Simulation summary

PBEsol run on tetragonal YbNi2Ge2 (space group I4/mmm) (remark: doubtful: the average over energy may be far from the value at the Fermi level itself, and can even change the other way) finished: density of states within about 0.4 eV of the Fermi energy = 2.656 states/eV per atom
M05 run on tetragonal Cs2US4 (space group I4/mmm), tantalum at the uranium position, 1/5 substitution (remark: doubtful: the k-mesh, or the interpolation on it, may be too coarse) finished: calculated widest gap in the density of states around E_F = 1.411 eV
r2SCAN-L run on trigonal Sc3NiGa3Ge2 (space group P31m), lead at the germanium position, 1/6 substitution (remark: doubtful: it includes the strain energy of another functional's geometry) finished: energy of substitution = 1.58 eV
r2SCAN+D3(BJ) run on monoclinic ordered Hf0.25Zr0.75Se0.25Te1.75 (space group Pm), arsenic at the tellurium position (site 5 of 7), 1/14 substitution finished: density of states within about 0.4 eV of the Fermi energy = 0.223 states/eV per atom
PBEsol run on monoclinic CoVO4 (space group C2/m), (100) surface, 5.5 Å thick finished: ionization potential = 7.07 eV
WC run on LiAlSi2O6 (space group C222) finished: calculated widest gap in the density of states around E_F = 5.156 eV, calculated energy of the lowest unoccupied state relative to the highest occupied state = 5.156 eV
HISS run on triclinic V2Ni13 (space group P-1), (100) surface, 8.5 Å thick finished: work function Φ = 4.52 eV
r2SCAN+rVV10 run on tetragonal FeCo4Ni4 (space group I4/mmm), (001) surface, 3.5 Å thick finished: work function Φ = 4.69 eV
N12 run on rhombohedral SrPdNiZn (space group R3m) (remark: doubtful: it includes the strain energy of another functional's geometry) finished: heat of formation = -0.28 eV per atom
GAM run on monoclinic Y6P5As (space group C2/m), (010) surface, 17.9 Å thick finished: calculated energy gap = 0.00 eV
N12 run on monoclinic Zn3SSe2 (space group Cm), neutral antisite sulfur on the selenium sublattice (site 3 of 4), 36-atom supercell, referenced to the pure elements (remark: doubtful: it includes the strain energy of another functional's geometry) finished: formation energy = -0.11 eV
PET-OMat-S (machine-learned potential) run on rhombohedral Y8AsP3Te4 (space group R-3m), scandium at the yttrium position (next to 1 As, 2 P and 3 Te), 1/16 substitution finished: energy of substitution = 0.52 eV
HSE06 run on rhombohedral Ti2Cr2CN3 (space group R-3m), (11-20) surface, 7.4 Å thick (remark: doubtful: it includes the strain energy of another functional's geometry) finished: surface formation energy = 2.94 J m⁻²
r2SCAN run on monoclinic V9Ir (space group C2/m), (010) surface, 6.3 Å thick finished: surface formation energy = 2.90 J m⁻²
r2SCAN+D3(BJ)-ATM run on tetragonal Y3AgZn2 (space group P4/mmm), (101) surface, 13.4 Å thick finished: surface formation energy = 1.54 J m⁻²
r2SCAN run on monoclinic Zr2Pt2Ga (space group C2/c), (010) surface, 5.6 Å thick finished: surface formation energy = 1.74 J m⁻²
r2SCAN run on monoclinic ordered Hf0.75Zr0.25O2 (space group Pm), neutral zirconium monovacancy, 48-atom supercell (remark: doubtful) finished: net magnetic moment of the simulation cell (spin only) = 4 μ_B, maximum spin magnetic moment on a single atom = 0.814 μ_B
HSE06 run on hexagonal GdPdTl (space group P-62m), (10-10) surface, 20.0 Å thick finished: calculated energy gap = 0.00 eV
mBEEF run on monoclinic ZrSi (space group C2/c) finished: calculated energy gap = 0.00 eV; vs experiment: ZrSi (phase not stated): band gap = 0 eV (metallic, no gap)
N12 run on monoclinic Ba2GeO2S2 (space group P21/m), (010) surface, 15.3 Å thick (remark: doubtful: it includes the strain energy of another functional's geometry) finished: surface formation energy = 0.38 J m⁻²
HSE12 run on LaAu2AgAl2 (space group P-3m1) finished: density of states within about 0.4 eV of the Fermi energy = 0.378 states/eV per atom
r2SCAN+D3(BJ)-ATM run on SbAsO3, neutral antisite arsenic on the antimony sublattice in a sheet, 30-atom supercell (remark: doubtful) finished: electron affinity χ = 1.76 eV
r2SCAN run on Ag9Cu (space group P4/m), (110) surface, 9.0 Å film finished: surface formation energy = 1.14 J m⁻²
LDA run on rhombohedral ordered AlP0.2As0.4Sb0.4 (space group R3m), neutral antisite antimony on the arsenic sublattice (site 1 of 2), 70-atom supercell, referenced to the pure elements (remark: doubtful: it includes the strain energy of another functional's geometry) finished: formation energy = 0.45 eV